Computed values

[GGA-PBEsol] Co4NiCu (P3m1): transverse wave speed c_T in a polycrystalline solid = 3.221 km/s, Debye temperature derived from elastic moduli = 489.1 K
[PBEsol+SOC] Co5Pd2 (C2/m), (100)-oriented surface, 8.4 Å thick: workfunction = 4.72 eV
[rVV10] PbCGe2Si6 (Cm) (remark: doubtful: it includes the strain energy of another functional's geometry): ΔH_f = 0.32 eV/atom
[r²SCAN] Na2AuSn3 (P63/mmc), In substituting for Na (6-fold site), 1 in 8: unit-cell edge length a = 9.752 Å, c lattice constant = 7.517 Å, mean distance between the dopant and its 6 nearest neighbours = 3.256 Å, ΔV_atom/V_atom = 0.995 %
[r²SCAN] Ti5WMn4 (P4/mmm), neutral Mn-on-W antisite, 40-atom cell: spin polarization near the Fermi level = -55.26 %, maximum spin magnetic moment on a single atom = 3.205 μB
[r2SCAN+rVV10] Fe3PdNi4 (Pmma), Ru substituting for Fe (site 3 of 3), 1 in 12: N(E) within ~0.4 eV of E_F = 0.668 states/eV per atom, spin polarization near the Fermi level = -54.89 %, total magnetic moment per cell = 47.13 μB, maximum spin magnetic moment on a single atom = 3.193 μB
[PET-MAD-S 1.6 (machine-learned potential)] NaCl-type BaTe: bulk modulus B = 30 GPa; vs experiment: bulk modulus 35.8 GPa
[WC] CaPtAl (Pnma): N(E) within ~0.4 eV of E_F = 0.508 states/eV per atom